Calculated properties

With PBEsol, we obtain for antiperovskite Sc₃InN [Pm-3m, #221] a N(E) within ~0.2 eV of EF of 0.464 states/eV per atom.
Calculations on orthorhombic ZrTiGe₂ [Amm2, #38] with SCAN yield a N(E) within ~0.2 eV of EF of 0.397 states/eV per atom.
Calculations on MnP-type PtGe [Pnma] with PBE yield a N(E) within ~0.2 eV of EF of 0.273 states/eV per atom.
Calculations on rhombohedral Zr₂Ta₃N₅ [R-3m, #166] (at 20 GPa) with r²SCAN yield a N(E) within ~0.2 eV of EF of 0.359 states/eV per atom.
Calculations on trigonal HgSiN₂ [P3m1, #156] (at 2.5 GPa) with AM05 (remark: doubtful) yield a N(E) within ~0.2 eV of EF of 0.084 states/eV per atom.
Calculations on PtNiSi2 [Pmc21] (-1.6% biaxial strain in the (100) plane) with PBE yield a N(E) within ~0.2 eV of EF of 0.237 states/eV per atom, a strain energy of 5.164 meV/atom and a mean in-plane stress σ∥ (positive = tensile) of -3.800 GPa.
Calculations on tetragonal Pb₂FeNbO₆ [P4/mmm, #123] (+0.75% biaxial strain in the (100) plane) with PBEsol yield a N(E) within ~0.2 eV of EF of 0.315 states/eV per atom, an electron spin polarization in an energy window around EF of -47.30 %, a highest spin magnetic moment among all atomic sites of 3.069 μB, a strain energy of 0.887 meV/atom and a mean in-plane stress σ∥ (positive = tensile) of 1.709 GPa. Experimentally, unstrained PbFe0.5Nb0.5O3 (alloy, rhombohedral perovskite, R3) has an ordered moment of 2.55 μB (polycrystal, for Fe, 4.2 K, neutron diffraction).
Calculations on rhombohedral TaWMoN₃ [R3, #146] (+1.5% biaxial strain in the (0001) plane) with r²SCAN yield a N(E) within ~0.2 eV of EF of 0.489 states/eV per atom, a strain energy of 9.387 meV/atom and a mean in-plane stress σ∥ (positive = tensile) of 9.686 GPa.
Calculations on rhombohedral MgSiPAs [R3m, #160] (+1.5% biaxial strain in the (0001) plane) with AM05 yield a N(E) within ~0.2 eV of EF of 0.354 states/eV per atom and an average Fermi velocity of 3.135 10⁵ m/s.
Calculations on InGaSb2N4 [Pm] (on the lattice of InGaAl2N4) with r²SCAN yield a N(E) within ~0.2 eV of EF of 0.103 states/eV per atom.
With PBEsol, we obtain for Cu3Al5 [Pm] (-1% uniaxial strain along [100]) a N(E) within ~0.2 eV of EF of 0.299 states/eV per atom.
With PBEsol, we obtain for rhombohedral InGaCuO₄ [R3m, #160] a N(E) within ~0.2 eV of EF of 0.316 states/eV per atom, an electron spin polarization in an energy window around EF of -85.63 % and a highest spin magnetic moment among all atomic sites of 0.615 μB.